Calculated properties

[rev-vdW-DF2] the reaction AlH3I* + Cu* → AlH2I* + CuH* on Cu(111) (remark: this method puts whole depositions too far uphill; a bond is so stretched that an adsorbate may be little more than its pieces): reaction energy with each species adsorbed separately = 0.01 eV